Calculations on the etch step (*Si)(*SiH)2SiH + CF3(g) → (*Si)(*SiH)2Si• + CHF3(g) (CF3• taking H) on (110) surface of silicon with every outermost atom terminated by a single hydrogen atom (1.25 nm² cell) with transition-state theory on r²SCAN+rVV10 (remark: this method missed its lab check on barriers; semilocal DFT tends to lower or remove radicals' barriers) yield a log₁₀[r(1 Torr, 25 °C)/s⁻¹] for reaction from the gas phase (r per free site) of 4.1, a log₁₀[r(1 Torr, 250 °C)/s⁻¹] for reaction from the gas phase (r per free site) of 3.4 and a log₁₀[r(1 Torr, 600 °C)/s⁻¹] for reaction from the gas phase (r per free site) of 3.2.

With transition-state theory on HSE06-D3(BJ)//r²SCAN+rVV10, we obtain for the etch step (*O)3SiF + HF(g) → (*O)2SiF2 + *OH (HF breaking the Si-O back bond, with a neighbouring group of the surface as the proton's relay) on OH-covered amorphous SiO$_2$ (4.1 nm⁻²) (at a site where one Si atom starts bonded to F at 1.59, O at 1.60, O at 1.63, O at 1.63 Å, 1.45 nm² cell) (remark: r2SCAN+rVV10 missed its lab check on barriers; one patch of a glass that a learned potential made; one site of one small amorphous model; the reference surface relaxed to a lower form; the surface is metastable, as it has a lower form) a log10 of the rate of passing over the activation barrier in s⁻¹ per available site, gas reactant at 1 Torr, 25 °C of -19.2, a log10 of the rate of passing over the activation barrier in s⁻¹ per available site, gas reactant at 1 Torr, 250 °C of -10.2, a log10 of the rate of passing over the activation barrier in s⁻¹ per available site, gas reactant at 1 Torr, 600 °C of -5.4, a common logarithm of the elementary-step rate constant in s⁻¹ at 25 °C, referenced to the adsorbed state of -17.8, a common logarithm of the elementary-step rate constant in s⁻¹ at 250 °C, referenced to the adsorbed state of -4.9 and a common logarithm of the elementary-step rate constant in s⁻¹ at 600 °C, referenced to the adsorbed state of 1.9.